{"compound": "Mg1 O6 Si1 Y2", "space_group": "I4/m", "method": "PBEsol", "electron effective mass [m_e]": 0.66}
{"compound": "C2 K1 O6 Sc1", "space_group": "R-3", "method": "PBEsol", "electron effective mass [m_e]": 1.20}
{"compound": "Na2TlBiIBr5", "space_group": "P1", "method": "PBEsol", "remark": "doubtful", "electron effective mass [m_e]": 0.81}
{"compound": "Al1 O1 P1 Se1 Te2", "space_group": "P1", "method": "PBEsol", "electron effective mass [m_e]": 0.71}
{"compound": "Mg1 Po1 Te1 Zn1", "space_group": "Cc", "method": "PBEsol", "electron effective mass [m_e]": 0.08}
{"compound": "Mg1 O4 Sr1", "space_group": "C2", "method": "PBEsol", "electron effective mass [m_e]": 1.32}
{"compound": "As2 S1 Se1 Te1", "space_group": "P2/m", "method": "rVV10", "remark": "doubtful: the gap is so narrow that the bands may be inverted", "electron effective mass [m_e]": 0.09}
{"compound": "Mg2Au4Se5S3", "space_group": "P1", "method": "optPBE-vdW", "electron effective mass [m_e]": 0.89}
{"compound": "InGaAlAs3", "space_group": "C2221", "method": "r²SCAN", "electron effective mass [m_e]": 0.07}
{"compound": "Hf3SeS5", "space_group": "R3", "method": "r2SCAN+D3(BJ)", "electron effective mass [m_e]": 0.60}
{"compound": "InGaSeS", "space_group": "Pm", "method": "r²SCAN", "electron effective mass [m_e]": 0.40}
{"compound": "Mg2Cd2TeS3", "space_group": "Cm", "method": "HSE06", "electron effective mass [m_e]": 0.21}
{"compound": "As2 Ba1 Ca8 P4", "space_group": "P1", "method": "PBEsol", "remark": "doubtful", "electron effective mass [m_e]": 0.72}
{"compound": "Br1 I2 Sc1", "space_group": "C2/m", "method": "r2SCAN+D3(BJ)", "remark": "doubtful", "electron effective mass [m_e]": 1.05}
{"compound": "Cd1 Li2 Se2 Si1 Te2", "space_group": "C2", "method": "r²SCAN", "electron effective mass [m_e]": 0.20}
{"compound": "RbAlBr6", "space_group": "P1", "method": "LDA", "remark": "doubtful", "electron effective mass [m_e]": 1.77}
{"compound": "Zn2GeSiSbAs3", "space_group": "P1", "method": "PBEsol", "electron effective mass [m_e]": 0.14}
{"compound": "F6 Mg1 Zn2", "space_group": "P-31m", "method": "WC", "electron effective mass [m_e]": 0.49}
{"compound": "TiSiC2", "space_group": "P3m1", "method": "PBEsol", "remark": "doubtful", "electron effective mass [m_e]": 0.25}
{"compound": "Al1 N8 Sc6 Y1", "space_group": "Cmmm", "method": "r²SCAN", "remark": "doubtful", "electron effective mass [m_e]": 0.26}
{"compound": "Ti2CN4", "space_group": "P-3m1", "method": "r²SCAN", "electron effective mass [m_e]": 1.09}
{"compound": "Br5 In2 K3", "space_group": "I4/mmm", "method": "BLYP", "electron effective mass [m_e]": 0.40}
{"compound": "Ba1 Cl4 F4 Sr3", "space_group": "I4mm", "method": "PBEsol", "electron effective mass [m_e]": 0.49}
{"compound": "Mg1 Se2 Sr1", "space_group": "R3m", "method": "LDA", "remark": "doubtful", "electron effective mass [m_e]": 0.79}